Computed values

When the etch step CH3F(g) → CH3 (on 1 N) + F (on 1 Si) (CH3F breaking its C-F bond) on unpassivated β-Si3N4 (0001) surface (1.50 nm² surface cell) is calculated with HSE06-D3(BJ)//r2SCAN+rVV10 (remark: not checked against measurements; the surface is metastable, as it has a lower form), the E_ads = E(surface + reactant) − E(surface) − E(reactant) is -1.11 eV and the ΔE_rxn from isolated reactants to product is -4.44 eV. When the gas-phase reaction MgCp(OMe) → MgCp + OMe is calculated with PBE0-D3(BJ), the reactant Mg-O distance to the leaving group is 1.764 angstrom, the Wiberg-Mayer bond order to the leaving group (total) is 0.33, the reciprocal of the compliance constant of the bond that breaks is 350 N/m, the QTAIM charge of the leaving ligand in the reactant is -0.89 e and the electronic dissociation energy with fragments kept at their geometries in the reactant is 385 kJ mol⁻¹. When interstitial W in tetragonal PbTiO3 in P4mm is calculated with HSE06 (remark: the guest may have taken a host atom's site; this charge state isn't settled), the shortest W–O bond length, q = +6 is 1.75 angstrom, the shortest W–O bond length, q = +5 is 1.75 angstrom and the shortest W–O bond length, q = +3 is 1.74 angstrom. When the reaction (MeCp)* + O* → cyclo[C(CH2)CHCHCHCH]* + OH* on Rh(211) is calculated with harmonic transition-state theory on RPBE//rev-vdW-DF2, the log10 of the forward rate constant in s⁻¹ at 200 °C, per site at unit coverages is -0.3, the log10 of the forward rate constant in s⁻¹ at 300 °C, per site at unit coverages is 1.9, the log10 of the forward rate constant in s⁻¹ at 400 °C, per site at unit coverages is 3.5 and the log10 of the backward rate constant in site⁻¹ s⁻¹ at 300 °C and unit coverages is 0.8. We ran r2SCAN+rVV10 on one CH4 molecule in C96H54 model of a-C:H at 36 at% H (at rest in the deepest energy well of a single cell, centered 2.32 Å from the closest atom of the undisturbed matrix, with a closest H–H contact of 1.84 Å) (remark: the glass is a bond-switching model) and found that its 13th highest harmonic frequency from the guest-only partial Hessian is 250 1/cm, its 14th highest harmonic frequency from the guest-only partial Hessian is 200 1/cm and its 15th highest harmonic frequency from the guest-only partial Hessian is 160 1/cm. We ran r2SCAN+rVV10 on a free-standing (001) film of 4 cation layers cut from θ (C2/m) Al2O3 (indexed on a 11.8 × 2.9 × 5.6 Å cell, bare) (remark: not checked against measurements; it may have no barrier to the lower form; only metastable) and found that its effective co-ordination number of cation layer 1, counting inwards from each face and averaging the two is 4.2 and its effective co-ordination number of cation layer 2, counting inwards from each face and averaging the two is 4.9. When wurtzite GaN with Be on 18.8% of the cation sites and compensating vacancies on 6.25% of the N sites (stress-free, Ga39Be9N45 SQS supercell, one configuration) is calculated with LDA (remark: the same calculation in r2SCAN+rVV10 missed its lab check), the optical dielectric constant normal to the c-axis is 5.58 and the ion-clamped dielectric constant parallel to c is 5.72. We ran RPBE//rev-vdW-DF2 on the reaction Ti(cyclo[CCHCHCHCH])(N(CH3)2)3* → Ti(N(CH3)2)3* + cyclo[CCHCHCHCH]* on Al-terminated γ-TiAl(110) (remark: this method puts whole depositions too far uphill) and found that its ΔEr (each adsorbed species calculated separately) is -0.27 eV. We ran ωB97M-V//ωB97X-D3(BJ) on the gas-phase dissociative ionization e⁻ + SiCl2(NEt2) → SiCl2 + NEt2⁺ (rearranged) + 2 e⁻ (remark: not checked against measurements) and found that its thermodynamic threshold energy at 0 K is 7.19 eV. When gaseous ZnMe(NC4H8) (NC4H8: pyrrolidino) is calculated with PBE0-D3(BJ), the molecular dipole moment is 0.33 D, the energy of the highest occupied molecular orbital is -5.59 eV, the theoretical H-L gap is 5.20 eV, the zero-point vibrational correction is 404.3 kJ mol⁻¹, the S⦵(298 K) is 400 J/(mol K) and the harmonic frequency of the mode with the highest IR intensity is 2928 1/cm. When an isolated Na atom on suspended single-layer h-BN containing a V_B, strained 4% biaxially in tension (at the top of the penetration barrier) is calculated with r2SCAN+rVV10, the out-of-plane distance from the centre plane of the sheet is 0.00 angstrom, the net atomic charge of Na from Bader analysis is 0.82 e, the Hirshfeld-partitioned spin magnetization on Na is 0.07 Bohr magnetons, the M_tot is 2 Bohr magnetons, the shortest Na–N interatomic distance is 1.96 angstrom and the shortest Na–B interatomic distance is 2.66 angstrom. We ran LDA on a parallel bilayer of GaSe-type AlS on H-MoTe2 midway between AbA BccB and AbA CaaC stacking (site order bottom to top, uppercase = anion, coherently strained layers) (remark: not checked against measurements) and found that its energy relative to AbA BccB stacking is 20.40 meV per unit cell, its perpendicular distance between facing atomic planes of neighbouring layers is 3.381 angstrom and its ΔV (top vacuum − bottom vacuum) is 39.7 mV. When gaseous ZnH(SiMe3) (name: hydrido(trimethylsilyl)zinc) is calculated with ωB97M-V//ωB97X-D3(BJ) (remark: not checked against measurements; the ion is at best metastable), the EA (adiabatic) is -0.17 eV and the anion vertical electron detachment energy (VEDE) is 0.33 eV. When polar orthorhombic (Pca21) ZrO2 with Lu on 12.5% of the cation sites and Ta on 12.5% of the cation sites (stress-free, one quasi-random Zr24Lu4Ta4O64 cell, uniform polarization reversal with oxygen crossing the cation planes, through Pbcm) is calculated with HSE06 on r2SCAN+rVV10 geometries (remark: not checked against measurements), the transition-state energy for polarization switching, relative to the initial polar state is 160.9 meV per formula unit. When the ionizing collision of an electron with a free CHFCl2 molecule producing CHCl2 + F⁺ + 2e is calculated with CCSD(T)//ωB97X-D3(BJ), the thermodynamic threshold energy at 0 K is 21.95 eV. We ran TASK on interstitial H near the interface of HfO2/SiO2 on Si(110) (0.1 Å into the amorphous SiO2 from interface 3, the second interface of SiO2 with HfO2, bonded to 1 O at charge +1, bonded to 2 Hf at charge -1) (remark: one site in one model; the same calculation in HSE06 missed its lab check) and found that its ε(+1/-1) − E_VBM, Si is 0.75 eV. We ran r2SCAN+rVV10 on the etch step (*C)3SiH + HCl(g) → (*C)3SiCl + H2(g) (HCl replacing H) on SiC (4H polytype, (0001) surface, each top Si singly H-terminated) (0.98 nm² surface cell) (remark: on the hexagonally stacked one of this polytype's two terraces; charges from the smooth valence density) and found that its net atomic charge of the reacting Si in the TS from Bader analysis is 2.68 e and its net atomic charge of the reacting Cl in the TS from Bader analysis is -0.58 e. When NiCl2 + Al → AlCl + NiCl (all species adsorbed on Al/Ni-terminated NiAl(110)) is calculated with harmonic transition-state theory on RPBE//rev-vdW-DF2 (remark: a lower minimum lies just before the saddle), the log10 of the forward rate constant in s⁻¹ at 200 °C, per site at unit coverages is 11.1, the log10 of the forward rate constant in s⁻¹ at 300 °C, per site at unit coverages is 11.4 and the log10 of the forward rate constant in s⁻¹ at 400 °C, per site at unit coverages is 11.5. When Si(110):H (one H atop each top-layer Si atom) at an added H coverage of 1.6 per nm² (1.25 nm² surface cell) is calculated with RPBE//r2SCAN+rVV10 (remark: a rebuilt layer, which a real surface needn't reach; r2SCAN+rVV10 missed its lab check on level shifts), the E_vac(modified) − E_vac(unmodified), each relative to the potential deep in the slab is 0.06 eV. We ran harmonic transition-state theory on rev-vdW-DF2 on H transfer from NH3* to Me-amd* to form HMe-amd* and NH2* on Ru(0001) (HMe-amd: N,N'-dimethylacetamidine, Me-amd: N,N'-dimethylacetamidinate) (remark: this method missed its lab check on barriers) and found that its log10 of the forward rate constant in s⁻¹ at 200 °C, per site at unit coverages is 4.0, its log10 of the forward rate constant in s⁻¹ at 300 °C, per site at unit coverages is 5.2, its log10 of the forward rate constant in s⁻¹ at 400 °C, per site at unit coverages is 5.9 and its log10 of the backward rate constant in site⁻¹ s⁻¹ at 300 °C and unit coverages is 8.8. When the gas-phase reaction SeMe(OEt) → SeMe + OEt is calculated with a collision-limit estimate on r2SCAN-D4//PBE0-D3(BJ) (remark: not checked against measurements), the log10(k∞,max/s⁻¹) at 200 °C is -3.6, the log10(k∞,max/s⁻¹) at 300 °C is 0.3 and the log10(k∞,max/s⁻¹) at 400 °C is 3.1. When Cd3In in Pm-3m (r2SCAN structure) is calculated with LAK + Boltzmann transport with a constant relaxation time (remark: the same calculation in r2SCAN missed its lab check on Hall coefficients for a constant mean free path; the lattice has imaginary phonons at 295 K in one or more functionals), the initial slope dρ_H/dB of the ordinary Hall resistivity at 295 K (negative if electron-like) is -0.619 ×10⁻¹⁰ m³/C. When the gas-phase dissociation CF3C≡CF⁻ → C3F3⁻ + F (parent molecule: tetrafluoropropyne) is calculated with ωB97M-V//ωB97X-D3(BJ) (remark: not checked against measurements), the dissociation energy at 0 K is 3.62 eV. We ran RPBE on Sb_Au in face-centered cubic gold (remark: the same calculation in PBEsol missed its lab check) and found that its relaxation volume is 7.4 Å^3, its strain derivative of the formation energy under tensile biaxial strain in the (111) plane is -32 meV/% and its slope of defect formation energy vs. axial tensile strain, uniaxial stress in the [100] direction is -4 meV/%. We ran r2SCAN+rVV10 on the removal of one surface atom as GeCl2(g) on Cl adsorbed on clean Ge(100)-p(2×2) with tilted dimers, 4.7 atoms/nm² (1.28 nm² surface cell) (remark: not checked against measurements; an upper bound) and found that its E_removal (easiest site found, any ligands from the surface) is 3.61 eV. When the gas-phase reaction Hf(vinyl)Cl3 → HfHCl3 + C2H2 is calculated with r2SCAN-D4//PBE0-D3(BJ) (remark: not checked against measurements), the heat of reaction at 298 K (ΔH, negative if exothermic) is 207.5 kJ mol⁻¹. When the aqueous conversion of [In(NO3)3(H2O)3] (octahedral, singlet, ligand bound by 3 O) to [In(NO3)3(H2O)2] (pentagonal bipyramidal, singlet, ligand bound by 5 O) (balanced by liquid water; ligand, in any protonation state: nitrate) is calculated with ωB97M-V/SMD//B3LYP-D4 with no outer waters (remark: not checked against measurements), the standard free energy change ΔG° at 25 °C is -3.9 kJ mol⁻¹. When the gas-phase reaction ScCp2(OEt) → ScCp2 + OEt is calculated with a collision-limit estimate on PBE0-D3(BJ) (remark: not checked against measurements), the log10(k∞,max/s⁻¹) at 200 °C is -25.7, the log10(k∞,max/s⁻¹) at 300 °C is -17.7 and the log10(k∞,max/s⁻¹) at 400 °C is -12.1. We ran r2SCAN ΔSCF on an O atom (neighbours Zn at 1.94 Å (which has 4 O), Zn at 1.97 Å (4 O), In at 2.16 Å (4 O), In at 2.16 Å (5 O); 2.74 Å from the defect) at an O vacancy holding two H (charge 0; as two H on metals; the missing O was bonded to 1 In, 1 Ga and 1 Zn; nearest metals Ga at 1.9 Å, Zn at 2.3 Å, In at 2.5 Å, Ga at 2.8 Å and Ga at 3.1 Å) in amorphous InGaZnO4 (remark: not checked against measurements; a learned potential made the glass; includes a lasting rearrangement of the glass) and found that its O 1s XPS binding energy shift vs. the mean over O atoms in the defect-free film is -0.11 eV. When SiH2I2(a) → SiHI2(a) + H(a) on the (110) face of CsCl-prototype RuSi terminated by both Ru and Si is calculated with rev-vdW-DF2 (remark: the barrier may be too low, as DFT didn't follow the whole path; it probably has a faster way to split; the saddle is mainly another motion than the bond's breaking), the TS Si···H distance (bond cleavage) is 3.05 angstrom, the magnitude of the imaginary frequency at the transition state in the rigid-slab approximation is 20 1/cm, the net Bader charge of the adsorbate at the transition state is -0.24 e and the zero-point energy contribution to the forward activation barrier is -0.03 eV. We ran PBEsol on the Va_Al-Cu_Al complex in aluminium in Fm-3m (most stable configuration on the diffusion path) (remark: a rival form or path lies close; this method missed its lab check) and found that its relaxation volume is -11.6 Å^3. We ran RPBE ΔSCF on r2SCAN+rVV10 geometries on an Al atom (in C4H10Al; bonded to 2 C, and to 3 Co of the surface) of reacted AlEt3 (split into C4H10Al (on Co) and C2H5 (on Co)) on clean Co(0001) (surface coverage 1.19 nm⁻²) (remark: its lab check passed, but had no case like this; its calibration, in a metal, may not carry over; other products may be lower) and found that its Al 2p3/2 core-level binding energy relative to EF (calibrated against one experimental peak) is 72.21 eV.